DFT results

## amorphous phase of In-Ga-Zn-O with 3:1:1 cation stoichiometry, 14 Zn atoms, defect-free, quenched sample 5
DFT-r2SCAN results
remark: not checked against measurements; a learned potential made the glass
initial-state Zn 1s core-level shift (CLS) from the mean binding energy of all Zn sites, averaged over the 12 with 4 O nearest neighbours: -0.07 eV

## amorphous gallium-zinc oxide (1:2 Ga:Zn), 48 Zn atoms, defect-free, quenched sample 5
DFT-r2SCAN results
remark: not checked against measurements; a learned potential made the glass
initial-state Zn 1s core-level shift (CLS) from the mean binding energy of all Zn sites, averaged over the 3 with 3 O nearest neighbours: 0.68 eV
initial-state Zn 1s core-level shift (CLS) from the mean binding energy of all Zn sites, averaged over the 43 with 4 O nearest neighbours: -0.05 eV

## amorphous gallium-zinc oxide (1:1 Ga:Zn), 36 Zn atoms, defect-free, quenched sample 7
DFT-r2SCAN results
remark: not checked against measurements; a learned potential made the glass
initial-state Zn 1s core-level shift (CLS) from the mean binding energy of all Zn sites, averaged over the 30 with 4 O nearest neighbours: 0.02 eV
initial-state Zn 1s core-level shift (CLS) from the mean binding energy of all Zn sites, averaged over the 6 with 5 O nearest neighbours: -0.08 eV